Simulation summary

Ir₂MnGa in Fm3̄m | DFT-r2SCAN | density: 15.25 g cm⁻³ | E_hull (compound itself excluded from the hull): -15 meV/atom | atomisation energy per atom: 5.58 eV atom⁻¹ | density of states at the Fermi energy: 0.43 per eV per atom